Calculated properties

As measured, ZnS (phase not stated) has an electron affinity of 3.9 eV (300 K). We ran hybrid DFT (HSE06) on the (10-10) facet of ZnS (P63mc) (Zn5S5 termination above Zn6S6, from the bulk band edges) and found that its electron affinity χ is 3.6 eV.
We ran DFT (r2SCAN) on the (110) surface of Sr2Sb2O7 (Imma) (ending in half a plane of O over O and 2 O, from the bulk band edges) and found that its VBM depth below vacuum is 6.7 eV.
When a defect pair of aluminum incorporated on the indium sublattice and molybdenum incorporated on the indium sublattice in c-In2O3 is calculated with hybrid DFT (HSE06), the complex binding energy (Fermi level at the host's own trapped hole's level, energy cost of separating the pair) is -0.13 eV, the complex binding energy (Fermi energy at mid-gap, energy cost of separating the pair) is 0.17 eV, the complex binding energy (Fermi energy at the conduction band edge, energy cost of separating the pair) is -0.01 eV and the complex binding energy (neutral pair from neutral constituents, energy cost of separating the pair) is -0.01 eV.
We ran r2SCAN+U on the (001) facet of double perovskite Ca2NiWO6 (half a layer of Ca2O2 termination above 2 O, from the bulk band edges) and found that its VBM depth below vacuum is 4.4 eV.
When a vacant magnesium site in SrLaMgTaO6 (Pc) is calculated with r2SCAN with HSE06 band edges, the (-1/-2) double acceptor level above the valence band is 1.29 eV and the (-1/-2) double acceptor level below the conduction band is 4.51 eV.
We ran hybrid DFT (HSE06) on sulfur incorporated on the chlorine sublattice in PrErH2Cl4 (P-6m2) (site 2h at 1/3 2/3 0.37) (remark: 4f levels left out) and found that its (+1/-1) transition level above the valence band is 2.91 eV and its (+1/-1) transition level below the conduction band is 2.09 eV.
When germanium incorporated on the arsenic sublattice in Ba3As2P4O16 (C2/c) is calculated with r2SCAN with HSE06 band edges, the zero-phonon transition energy for electron capture by the q = 0 defect is 3.99 eV, the Franck–Condon relaxation energy on electron trapping by the 0 charge state is 1.88 eV, the mean phonon energy of the q → q − 1 electron-capture transition with q = 0 is 68 meV, the lower bound on the Huang–Rhys factor S for electron capture in charge state 0 is 27.8, the classical barrier for nonradiative electron capture in the 0 charge state is 0.59 eV and the PL peak position for radiative electron capture by the 0 charge state is 2.10 eV.
We ran DFT (r2SCAN) on a dilute Pd dopant in L12 TiPt3 (remark: it replaces Ti) and found that its ΔH_sol at saturation is -0.47 eV and its volume difference relative to the pure host is -0.5 Å³ per solute atom.
We ran DFT (r2SCAN) on the (001) facet of Sr5Si3 (I4/mcm) (Si termination above 2 Sr) and found that its vacuum work function is 4.1 eV.
We ran DFT (r2SCAN) on hole self-trapping in Ti2FePtSb2 (I-42d) (remark: no self-trapped carrier was found) and found that its self-trapping energy EST is 0.00 eV.
We ran r2SCAN+rVV10 with HSE06 band edges on aluminum incorporated on the antimony sublattice in Sb2S3 (P-1) (site 2i at 0.42 0.7 0.66, in the growth that favours it most) (remark: further charges may be stable) and found that its defect formation energy E^f for a mid-gap Fermi level is 1.73 eV.
We ran r2SCAN+rVV10 with HSE06 band edges on a barium self-interstitial in BaB2Se4 (Cccm) (remark: further charges may be stable) and found that its ZPL for capture of a valence-band hole (initial charge state +1) is 1.60 eV, its Franck–Condon relaxation energy on hole trapping by the +1 charge state is 0.15 eV, its vertical emission energy for radiative hole capture by the +1 state is 1.45 eV and its full width at half maximum of the emission band at 300 K for hole capture at charge +1 is 0.21 eV.